With GW (G0W0 from HSE06), we obtain for NaLiTeO4 (space group I-4) (+2.4% uniaxial strain along [110]) a calculated smallest direct gap of 7.092 eV. With SCAN, we obtain for Al4AsP2Sb (space group No. 156) a calculated smallest direct gap of 0.820 eV. With r²SCAN, we obtain for Mg2CdZnO4 (space group R3m) (+1% uniaxial strain along [0001]) a calculated smallest direct gap of 1.981 eV. With LDA, we obtain for Al3As3Ga2Sb2 (space group No. 44) a calculated smallest direct gap of 0.578 eV.